DFT results

[DFT-LDA] LiInSn2O6 (R3) (remark: doubtful: it includes the strain energy of another functional's geometry): heat of formation = -2.00 eV per atom